According to HSE06, zirconium(II) chloride (ZrCl₂) (Pnma, #62) has a theoretical least direct gap of 1.03 eV.
At the r2SCAN level, BaMg(BF4)F3 (R-3) shows a theoretical least direct gap of 8.60 eV.
According to HSE06, calcium metatantalate (CaTa₂O₆) (Pmmn, #59) has a theoretical least direct gap of 4.94 eV.
According to r²SCAN+rVV10, Cs2 I6 Mo1 (Amm2, #38) has a theoretical least direct gap of 1.70 eV.
At the r²SCAN+rVV10 level, Mn4 Sn1 Te2 (I4/mmm, #139) shows a theoretical least direct gap of 0.73 eV.
At the HSE06 level, B3 La2 Na3 O9 (Amm2, #38) shows a theoretical least direct gap of 5.49 eV.
According to r²SCAN+U, bismuth iron oxide (BiFeO₃) (P31c, #159) has a theoretical least direct gap of 2.49 eV.
According to r2SCAN, Cd1 Si1 Te4 Tl2 (I4̄2m, #121) has a theoretical least direct gap of 1.06 eV.
According to HSE06, Br3 H1 (P2₁, #4) has a theoretical least direct gap of 3.36 eV.
According to r²SCAN+U, orthorhombic manganese(II) orthovanadate has a theoretical least direct gap of 2.31 eV.
According to HSE06, sodium monoxide (Na₂O) (Fm3̄m, #225) has a theoretical least direct gap of 3.50 eV.
According to HSE06, silver(I) phosphate (Ag₃PO₄) (R3c, #161) has a theoretical least direct gap of 2.11 eV.
According to r²SCAN+U, TmCrO4 (I41/amd) (remark: 4f levels left out) has a theoretical least direct gap of 0.63 eV.
At the r2SCAN level, LiIrO3 (C2/m) shows a theoretical least direct gap of 0.50 eV.
According to r2SCAN, beta-bismuth tetratitanate has a theoretical least direct gap of 2.92 eV.
According to r2SCAN, Ag1 Cu3 Ge4 O12 (P2/m, #10) has a theoretical least direct gap of 0.99 eV.